At the r2SCAN level, P on O's site in InGaZnO4 (P2/m) (Ga and Zn ordered in rows, charge +1, C1 but nearly Cs symmetry) (remark: the structure may be metastable in r2SCAN) shows a bond length P-O (at the defect) of 1.703 Å and a net spin moment of 0 μB.